Calculated properties

According to hybrid DFT (HSE06), a free-standing 2D crystal of BAs (P6_3/mmc, #194) (2-layer-thick film) has an ionization potential (IP) of 5.25 eV.